Simulation summary

According to HSE, Ba<sub>3</sub>TiZr<sub>2</sub>O<sub>9</sub> (barium titanium zirconium oxide) [P-3m1] has a density of 6.236 g/cm³, a mean distance to the nearest neighbour of 2.200 Å, a lattice constant a of 5.821 Å, a lattice constant c of 7.136 Å and a mean distance from the Ti site to its 6 nearest neighbours of 1.984 Å.

According to rVV10, Zr<sub>2</sub>VS<sub>3</sub>Se<sub>3</sub> [P3m1] has a density of 4.558 g/cm³, a mean distance to the nearest neighbour of 2.587 Å, a lattice constant a of 3.657 Å, a lattice constant c of 17.82 Å and a mean distance from the Zr site to its 6 nearest neighbours of 2.608 Å.

According to r²SCAN, SrZn<sub>2</sub>N<sub>2</sub> (strontium zinc nitride) [P-3m1] has a density of 6.101 g/cm³, a mean distance to the nearest neighbour of 2.230 Å, a lattice constant a of 3.528 Å, a lattice constant c of 6.223 Å and a mean distance from the Zn site to its 4 nearest neighbours of 2.137 Å.

According to r²SCAN, the Mg-Cu compound MgCu [P4/mmm] has a density of 4.808 g/cm³, a mean distance to the nearest neighbour of 2.701 Å, a lattice constant a of 3.101 Å, a lattice constant c of 3.156 Å and a mean distance from the Cu site to its 11 nearest neighbours of 2.810 Å.

According to r²SCAN, ScGaN2 [Pmmn] has a density of 5.692 g/cm³, a mean distance to the nearest neighbour of 2.131 Å, a lattice constant a of 3.083 Å, a lattice constant b of 4.452 Å, a lattice constant c of 6.067 Å and a mean distance from the Ga site to its 6 nearest neighbours of 2.156 Å.

According to r²SCAN, Ba<sub>3</sub>Mg<sub>4</sub>O<sub>7</sub> (barium magnesium oxide) [Immm] has a density of 4.423 g/cm³, a mean distance to the nearest neighbour of 2.163 Å, a lattice constant a of 3.531 Å, a lattice constant b of 4.667 Å, a lattice constant c of 28.30 Å and a mean distance from the Mg site to its 6 nearest neighbours of 2.387 Å.

At the HSE06+D3 level, Hf<sub>3</sub>Se<sub>3</sub>S<sub>2</sub>Te [P1] shows a density of 6.892 g/cm³, a mean distance to the nearest neighbour of 2.606 Å, a lattice constant a of 6.451 Å, a lattice constant b of 6.453 Å, a lattice constant c of 7.387 Å and a mean distance from Se to its 3 nearest neighbours of 2.662 Å.

At the GGA-PBEsol level, KNa<sub>2</sub>P (potassium sodium phosphide) [Fm-3m] shows a density of 2.098 g/cm³, a mean distance to the nearest neighbour of 3.102 Å, a lattice constant a of 7.163 Å and a mean distance from the P site to its 8 nearest neighbours of 3.102 Å.

At the r²SCAN level, CaCu<sub>2</sub>InS<sub>4</sub> (calcium copper indium sulfide) [I-42m] shows a density of 4.277 g/cm³, a mean distance to the nearest neighbour of 2.447 Å, a lattice constant a of 6.490 Å, a lattice constant c of 7.563 Å and a mean distance from the Cu site to its 4 nearest neighbours of 2.353 Å.

According to HSE, CuSc2AsS2 [I-4m2] has a density of 3.453 g/cm³, a mean distance to the nearest neighbour of 2.444 Å, a lattice constant a of 4.121 Å, a lattice constant c of 16.56 Å and a mean distance from the Sc site to its 4 nearest neighbours of 2.538 Å.

According to HSE, NaRhTe2 [R-3m] has a density of 6.263 g/cm³, a mean distance to the nearest neighbour of 2.818 Å, a lattice constant a of 4.013 Å, a lattice constant c of 21.73 Å and a mean distance from the Na site to its 6 nearest neighbours of 3.261 Å.

According to r²SCAN, the Ca-Pd-Zn compound CaPdZn [Imma] has a density of 6.224 g/cm³, a mean distance to the nearest neighbour of 2.825 Å, a lattice constant a of 5.261 Å, a lattice constant b of 5.666 Å, a lattice constant c of 7.585 Å and a mean distance from the Zn site to its 6 nearest neighbours of 2.682 Å.

At the r²SCAN level, ordered Zr<sub>1.5</sub>Ti<sub>0.5</sub>Pd [Amm2] shows a density of 7.768 g/cm³, a mean distance to the nearest neighbour of 2.836 Å, a lattice constant a of 4.639 Å, a lattice constant b of 4.636 Å, a lattice constant c of 10.62 Å and a mean distance from Zr to its 14 nearest neighbours of 3.124 Å.

At the r²SCAN level, CsRbLi2Zn2O4 [C222] shows a density of 4.849 g/cm³, a mean distance to the nearest neighbour of 2.233 Å, a lattice constant a of 4.990 Å, a lattice constant b of 11.75 Å, a lattice constant c of 4.989 Å and a mean distance from Rb to its 22 nearest neighbours of 3.404 Å.

According to r²SCAN, RbLaTl2Br6 [R3] has a density of 4.393 g/cm³, a mean distance to the nearest neighbour of 3.069 Å, a lattice constant a of 8.318 Å, a lattice constant c of 21.05 Å and a mean distance from the Tl site to its 6 nearest neighbours of 3.351 Å.

According to r²SCAN, the Mo-Pt-Ni compound Mo<sub>2</sub>PtNi [Pmmm] has a density of 13.11 g/cm³, a mean distance to the nearest neighbour of 2.574 Å, a lattice constant a of 2.670 Å, a lattice constant b of 3.983 Å, a lattice constant c of 5.310 Å and a mean distance from the Pt site to its 12 nearest neighbours of 2.741 Å.